Formula, Space group, System, Theory, Remark, Result
non-crystalline In–Ga–Zn oxide with [In]:[Ga]:[Zn] = 1:2:1, -, "Ga atom (bonded to 5 O; 3.37 Å from the defect) at an O vacancy with one H 3.9 Å away (charge -1; as H on metal; the missing O was bonded to 2 Ga and 1 Zn; the metals nearest to the vacant site are Ga at 1.3 Å, Ga at 2.1 Å, In at 2.1 Å, Ga at 3.3 Å and Ga at 3.4 Å)", HSE06 on r2SCAN geometries, "such values missed their lab check; a learned potential made the glass; metals trap two of the electrons, and in HSE06 such forms are almost never as stable as charge +1; the sign means little, as η is near 1", C_Q (e²qQ/h) of ⁷¹Ga -18.7 MHz
O_i near the SiO2/4H-SiC interface on the polar c-plane faces, -, "d = 4.6 Å into 4H-SiC, interface 1, 4H-SiC (0001) (Si face)/SiO2, q = 0: bonded to 1 C + 1 Si, q = -2: bonded to 3 Si", HSE06, one site in one model; one charge is only metastable; a charge may be bound only by the small cell; this method missed its lab check, "thermodynamic charge-state transition energy (0/-1) measured from the valence band top of 4H-SiC 3.47 eV; EC − ε(0/-1) of 4H-SiC -0.34 eV; (0/-1) charge transition level above the VBM of amorphous SiO2 5.58 eV; EC − Et (0/-1, a-SiO2) 1.89 eV"
parallel-plate capacitor of wurtzite-type Al0.67Sc0.33N(0001) with both Pt(111) plates grounded, -, "8-cation-plane film, zigzag-chain ordered alloy, fcc Pt electrodes strained in-plane to match the film, sharp interfaces, single domain, Ta monolayer in place of the interfacial Pt plane of the top electrode, P directed toward the top interface", RPBE on r2SCAN+rVV10 geometries, not checked against measurements; an electrode reconstructed, shift of the top interface's electron barrier from the unmodified interface's -0.35 eV
TiBr4* → TiBr3* + Br* step on Al-terminated Al3Ti(110) at a C2H5 precoverage of 5.7 nm⁻², -, supercell area of 1.4 nm², RPBE//rev-vdW-DF2, "the barrier may be too high, as the path starts above the reactants' lowest state; the program warned about an electronic state; the layer rearranges into a higher form than its reference, and a lower one may exist; only an estimate, as no saddle converged; it binds differently on the clean surface; the clean surface's value is doubtful", "transition-state energy relative to that on the clean surface, both referenced to the gas phase 2.87 eV"
α-aluminium oxide, R-3c, "Cr(Al), q = -1, 4 unpaired spins", PBEsol, sensitive to a small gap between the defect's levels, k_stretch(Cr–O) for the 2 nearest O atoms 9.1 eV/Å²; Cr–O stretching force constant for the 3rd nearest O atom 5.7 eV/Å²; Cr–O stretching force constant for the 4th nearest O atom 4.2 eV/Å²; Cr–O stretching force constant for the 5th nearest O atom 3.8 eV/Å²; Cr–O stretching force constant for the 6th nearest O atom 2.8 eV/Å²
intragranular diffusion of H in bulk Cu, -, -, RPBE, the same calculation in r2SCAN missed its lab check, "relative energy of substitutional H, referenced to the most stable H state there 0.84 eV; ΔE(H_i) relative to the most stable H state there 0.00 eV"
cubic platinum dialuminide, Fm-3m, "I(i), minimum-energy configuration, I_Pt plus kicked-out Pt, I coordination 8 Al + 1 Pt, off-lattice host Pt", r²SCAN, "rough, from a coarse k-mesh", Ω_rel 27.9 Å^3
non-crystalline In–Ga–Zn oxide with [In]:[Ga]:[Zn] = 2:1:3, -, "O atom (bonded to 2 In, 1 Ga and 1 Zn; 2.81 Å from the defect) at interstitial H (charge -1; as a hydroxyl; nearest metals Zn at 2.4 Å, Ga at 2.4 Å, Zn at 2.4 Å, Zn at 2.7 Å and Ga at 3.1 Å)", r²SCAN, "such values missed their lab check; a learned potential made the glass; it may ionize in a larger cell; metals trap two of the electrons, and in HSE06 such forms are almost never as stable as charge +1", NQCC C_Q for ¹⁷O 3.48 MHz; quadrupolar asymmetry 0.07
gas-phase oxidative addition NbHCp2 + N2H4 → NbH(NH2)2Cp2, -, -, ωB97X-D3(BJ), -, "N···N separation in the product (cleaved bond) 2.60 Å; product-state N–N bond order from Mayer analysis (bond broken in the reaction) 0.00; length of the shorter newly formed Nb–N bond in the product 2.05 Å; MBO(Nb-N), shorter new bond, product 1.13; Nb-N bond distance in the product (longer new bond) 2.15 Å; MBO of the longer newly formed Nb–N bond in the product 0.96"
cubic SrTiO3, Pm-3m, C on O's site, r2SCAN with HSE06 band edges, a charge may not be stable; a further charge may be stable, max. stable charge state q 6 e
elemental silicon, -, "(Bi(Si) + Si(i)) complex, charge 0, spin 1/2, about Cs symmetry, nucleus: Bi with 5 Si at 2.53 to 3.06 Å, part of the defect and with the most spin", HSE06, the isotropic part lacks core polarization, ²⁰⁹Bi isotropic hyperfine coupling constant A_iso -764 MHz; b for ²⁰⁹Bi (A∥ = a + 2b) 450 MHz
cubic elemental silver, Fm-3m, Os(Ag), r²SCAN, -, partial charge on osmium from Bader analysis -0.18 e; atomic magnetic moment of osmium 0.87 μ_B; Ω_rel -4.4 Å^3; closest Os-Ag contact 2.87 Å
uncovered W(110) substrate, -, "one impact of a neutral 25 eV Kr atom, normally incident on a substrate at 0 K, aimed 0.1 Å off the outermost tungsten atom, along a line 0.10 Å from top-layer tungsten and 1.48 Å from tungsten 2.1 Å beneath the top, when the projectile experiences its largest force", RPBE on r2SCAN geometries, "not checked against measurements; one trajectory, not a mean", potential energy change ΔE_pot from the resting slab and far-off projectile 19.31 eV
hafnium zirconate, Pc, "(W(Hf) + V(Hf)) complex, polar orthorhombic phase, Hf and Zr in alternate (001) planes, charge -1, spin 1/2, about C1 symmetry, nucleus: Zr with 7 O at 2.01 to 2.28 Å, 2.15 Å from the atom with the most spin", r2SCAN on HSE06 geometries, this charge is never the stable one; the isotropic part is numerically unsure by about 3 MHz; the isotropic part lacks core polarization; in a test radical the isotropic part was over 25% off the all-electron value, isotropic hyperfine parameter a for zirconium-91 10.8 MHz
reaction AlH3(N(CH3)3)* → AlH3* + N(CH3)3* on Al/Ni-terminated NiAl(110) precovered with 2.4 dmap per nm², -, "1.64 nm² cell, dmap: 1-dimethylamino-2-propoxide", rev-vdW-DF2, "this method missed its lab check on clean surfaces' barriers; the layer has a lower arrangement that the search missed; the barrier may be far too high, as the path may not begin at the reactant's lowest pose", energy barrier for the surface reaction from the adsorbed initial state 0.88 eV
GaMe3 adsorbed on β-Si3N4(0001) with 6.0 Si-H and 6.0 NH per nm², -, "molecular adsorption, coverage 0.67 nm⁻²", r2SCAN+rVV10, -, shortest adsorbate–surface Ga–N distance 2.45 Å; largest change in Ga-C bond length on adsorption 0.023 Å
hydroxylated m-ZrO2(-111) slab with 4.5 bridge-bonded OH per nm² of surface, -, "Pt atom (bonded to 8 C) of intact adsorbed Pt(MeCp)Me3, adsorbed at an areal density of 0.75/nm²", r2SCAN on r2SCAN+rVV10 geometries, -, Q_Bader of Pt (ground state) 0.49 e; Bader charge of Pt with the core hole (hole charge included) 0.45 e; gain in QTAIM electron population of the adsorbate due to the core hole (exaggerates the charge transfer) 0.09
Ir on one top-plane Si site of the Si-terminated MnP-type RhSi(011) surface, -, lattice constants ordered b < a < c, rev-vdW-DF2, this method missed its lab check on pure metals, "ΔE_sub (Ir from Ir(s), Si to Si(s)) 3.01 eV; energy change on moving the impurity to this site from an equivalent site 4.2 Å below the surface -0.72 eV"
orthorhombic Hf0.5Zr0.5O2(100) on amorphous SiO2, -, "O atom (bonded to 2 Si at 1.65 to 1.86 Å, 1 La at 2.46 Å and 1 Hf at 2.58 Å; bonded to the added La; 0.5 Å into the amorphous SiO2 from the interface) at an O vacancy with 2 La in place of Hf and Zr beside it (charge -2; 0.8 Å into the orthorhombic Hf0.5Zr0.5O2 from the interface) in a stack", PBEsol ΔSCF on HSE06 geometries, atoms' shifts narrowly missed their lab check; one small model of the interface; the alloy is an ordered stand-in; includes this model's interface dipole, O 1s core-level binding-energy shift relative to the mean line inside the defect-free orthorhombic Hf0.5Zr0.5O2 0.84 eV; O 1s initial-state shift relative to the mean line in orthorhombic-phase Hf0.5Zr0.5O2 without the defect 0.15 eV; final-state binding-energy shift ΔE_final of O 1s w.r.t. the interior average of defect-free o-phase Hf0.5Zr0.5O2 0.69 eV
"Ni/Hf(0001) (single adatom, B step, triangular microfacet)", -, -, RPBE, the same calculation in r2SCAN+rVV10 missed its lab check on metal adatoms; the program warned about an electronic state, "adatom adsorption energy at the lower step edge, referenced to the isolated atom (negative if bound) -4.921 eV"
α-cristobalite SiO2(101) slab with 4.9 single Si–OH groups per square nanometer of surface, -, "reaction O-Ge(OMe)3* + H2O → O-Ge(OH)(OMe)2* + MeOH (co-reactant's ligand exchange; following O-H* + Ge(OMe)4 → O-Ge(OMe)3* + MeOH; the grafted Ge is bonded to one O of the surface), cell area 1.63 nm²", r2SCAN+rVV10, -, "E_HOMO (slab, vs. vacuum, before reaction) -7.39 eV; slab LUMO energy relative to vacuum before the reaction step -1.45 eV; ε_HOMO of the product slab relative to the vacuum level after removal of any volatile product -7.13 eV; E_LUMO of the reacted slab vs. vacuum (any gas-phase product removed) -1.40 eV"
non-crystalline In–Ga–Zn oxide with [In]:[Ga]:[Zn] = 2:1:2, -, "Zn atom (bonded to 4 O at 1.95 to 2.12 Å), quenched structure 5, no defects", r2SCAN with semicore states, such values missed their lab check; a learned potential made the glass, ⁶⁷Zn C_Q 20.1 MHz
H-covered AlN(000-1), -, "neutral As atom on N's site, H on three top atoms in four, 1.00 nm² cell", r2SCAN+rVV10, this method missed its lab check; includes a rearrangement of the surface, "segregation energy from the fifth atomic layer to the top atomic layer (a covered site) (negative if favourable) -1.55 eV; segregation energy from the fifth atomic layer to the top atomic layer (a threefold site) (negative if favourable) -3.10 eV; segregation energy from the fifth to the third atomic layer, negative if favorable -0.15 eV"
polar orthorhombic HfO2 (space group Pca2_1) with 6.25% of the cations replaced by Y and 3.12% by Mo, -, "fully relaxed, one Hf29Y2MoO64 special quasirandom structure (SQS), single-domain, x_1 along the long axis and x_3 along P, with P referenced to fluorite", PBEsol, not checked against measurements, e33 -1.43 C/m²; e31 -1.84 C/m²; e32 -1.55 C/m²; e15 -0.25 C/m²; e24 0.72 C/m²
tetragonal PbTiO3(001) film (space group P4mm) between two short-circuited RuO2-terminated SrRuO3(001) electrodes, -, "17 cation planes thick, ending in PbO, cubic perovskite SrRuO3 strained to fit the film, abrupt single-domain model, with La in place of all the outermost cations at its top interface, polarized away from the top interface, reached by spontaneous reversal from the opposite polarity", r2SCAN+rVV10, "not checked against measurements; carriers spilled into the film in r2SCAN+rVV10, so barriers and fields reflect a pinned band edge, not the interface", out-of-plane zero-field polarization of the structure at the film center 78.8 μC cm⁻²
gas-phase protonolysis TS for VCl4 + H2O2 → V(OOH)Cl3 + HCl, -, S = 1/2 pathway, ωB97X-D3(BJ), -, length of the forming H–Cl bond 1.51 Å; Mayer's bond order for the nascent hydrogen-chlorine bond 0.56
hexagonal titanium, P6_3/mmc, one chlorine atom captured by a single vacancy, PBEsol on rescaled r2SCAN geometries, not checked against measurements, log10 of the vacancy concentration per host atom required to trap 50% of the Cl at 100 °C -15.6; log10 of the vacancy concentration per host atom required to trap 50% of the Cl at 400 °C -9.2; log10 of the vacancy concentration per host atom required to trap 50% of the Cl at 800 °C -6.2
InSb (space group F-43m) doped with 9.0×10²⁰ cm⁻³ S occupying 6.25% of the Sb sublattice, -, "neutral dopants in a periodic supercell, lattice constants fixed at the undoped r2SCAN+rVV10 values, without SOC", LAK on r2SCAN geometries, "not checked against measurements; the mass is rough, as the band is strongly mixed", zone-folding-corrected Fermi velocity ratio vF(doped)/vF(undoped band) 0.91
a Si vacancy near the interface of Si2N2O on Si(001), -, "3.5 Å into the Si from interface 1, at a site bonded to 4 Si, Fermi level at the VBM of Si, against Si", HSE06, one site in one model; a broken-symmetry spin state; not checked against measurements, E^f (q = +1) 4.23 eV; E^f (q = 0) 4.29 eV
cubic InAl3P4, P-43m, "Co(Al), chemically ordered alloy", r2SCAN with HSE06 band edges, such peaks were too low in GaN; this method missed its lab check on levels, PL band maximum ħω_max for radiative capture of a CBM electron in charge state 0 1.37 eV
Al(CH3)3 adsorbed on Al-terminated γ-TiAl(110) precovered with 8.8 CH3 per nm², -, supercell area of 1.37 nm², rev-vdW-DF2, the surface itself rearranges; an adsorbed state may be short-lived; it may split as it lands; the layer has a lower arrangement that the search missed; the search may have missed a lower arrangement of the layer; may include a further rebuilding of the surface; the layer is metastable, net adsorbate charge (Bader partitioning of the electron density) -0.02 e; ΔΦ_ads 0.25 eV; highest-frequency harmonic mode of the adsorbate 3005 cm⁻¹
GaAs (F-43m) with Mn on 3.12% of the Ga sites (6.9×10²⁰ cm⁻³), -, "periodic array of neutral dopants, at the undoped r2SCAN lattice, site symmetry -43m, no spin-orbit coupling", r²SCAN, "not checked against measurements; the mass is rough, as the band is strongly mixed", zone-folding-corrected Fermi velocity ratio vF(doped)/vF(undoped band) 0.94